compound & symmetry & system & theory & remark & result \\
\hline
IrV3GeSi3 & R3 & - & DFT-HSE06 & - & density of electronic states g(E) within roughly 0.2 eV on either side of the Fermi level 0.223 states/eV per atom \\
Al2In3N3P2 & R3m & - & DFT-PBEsol & - & lowest optical-branch frequency at the BZ center (negative for an imaginary mode) 34.96 cm-1 \\
AlCoCuTi & F-43m & - & PET-OMat-S (machine-learned potential) & without LO-TO splitting & highest-frequency Γ mode without LO–TO splitting 309 cm-1 \\
Al5GaP5As & Cm & - & DFT-PBEsol & - & mean atomic volume 20.8 Å³ per atom \\
InPdNi2 & P4/mmm & at the lattice parameters of Ni2AuIn & OFR2 & doubtful & Fermi-surface average of vF 2.555 10⁵ m/s \\
AlScBeSe4 & I-4 & - & DD-r2SCANH & - & computed electronic band gap 3.51 eV \\
MgHg2Se2Te & Immm & - & SevenNet-0 (machine-learned potential) & - & compression modulus 53 GPa \\
Ti3InSi2 & P4/mmm & on the lattice of Ti3InAl2 & DFT-r2SCAN & - & average nearest-neighbour interatomic distance 2.777 angstrom; average nearest-neighbor distance at the 12-coordinate Si site 2.809 angstrom \\